Computed values

r²SCAN+rVV10 run on La3Se2S (P-3m1), neutral Se_i defect, 24-atom cell, from the pure elements (remark: doubtful: it includes the strain energy of another functional's geometry) finished: formation energy = 0.1 eV
r2SCAN run on alpha-KB3H8, zinc substitutional on boron (4-fold site), 8.33% Zn substitution finished: computed widest gap near the Fermi level = 4.225 eV, computed gap between filled and empty levels = 1.541 eV
SCAN run on Pb2SeTe (I41/amd), (100) surface, 15.7 Å film finished: electron affinity = 3.9 eV
HISS run on tetragonal scheelite bismuth vanadate, (101) face, 4.7 Å film finished: electron affinity = 2.9 eV
r2SCAN run on vanadium oxydifluoride (P21/c) finished: largest spin moment on one atom = 0.818 μB
PET-OMAD-S (machine-learned potential) run on Hf3Sc3Au8 (Amm2) finished: volume = 18 Å³/atom
r²SCAN+SOC run on SnCu2Te3 (Cm), Mg_Cu defect, 1 in 10 finished: density of states within about 0.4 eV of the Fermi level = 0.289 states/eV per atom
r2SCAN run on lutetium(III) telluride (R-3), Sc_Lu defect (site 2 of 3), 1 in 12 finished: lattice constant a = 7.410 Å, lattice constant c = 21.22 Å, mean distance from the doped site to its 6 nearest neighbours = 2.951 Å, change in volume per atom = -0.867 %
PBEsol run on vanadium aluminum carbide, (11-20)-oriented slab, about 7 Å thick (on the ordered crystal's own axes), with Sn for the outermost Al finished: density of states within about 0.2 eV of the Fermi level = 0.757 states/eV per atom
PBEsol run on CuAgBa2Te2F2 (P-4m2), neutral V_Te defect, 32-atom cell, from the pure elements finished: formation energy = 1.7 eV
HSE06 run on HfZr3VN5 (I4mm) (remark: not the ground state) finished: largest spin moment on one atom = 2.116 μB
r2SCAN run on WRuIr2O8 (Cmm2), neutral O vacancy (site 2 of 4), 24-atom cell finished: density of states within about 0.4 eV of the Fermi level = 0.418 states/eV per atom